A surface W atom (bonded to 10 W, and to Cl and Si of the adsorbate; 0.1 Å above the adsorbate-free surface's top heavy atom; one of 2 alike) beside the adsorbed product of the step SiCl4 → SiCl3* + Cl* on clean W(110) (areal coverage of 0.88 per square nanometer) was studied in r2SCAN on r2SCAN+rVV10 geometries (remark: the product may have lower forms), where its W Bader charge (ground state) equals 0.17 e, its atoms-in-molecules (AIM) charge on W with the core vacancy present and its charge counted equals -0.41 e and its spread of the W 4f7/2 initial-state shifts across like atoms (highest minus lowest) equals 0.05 eV.